Calculations on a CuInP2S6-type monolayer of CuInP2Se6 (at +4% biaxial strain, in a form with the mobile ion in the middle plane, moved towards the other metal, on the polar form's lattice) with DFT (PBEsol) (remark: not checked against measurements) yield an energy relative to the polar phase of 69.92 meV per 10-atom cell.
With DFT-LDA, we obtain for 1L AgGaP2Se6 (CuInP2S6 prototype) (with no polar displacement, on the polar form's lattice) (remark: not checked against measurements; it has no polar well) an energy relative to the polar phase of 0.0 meV per 10-atom cell.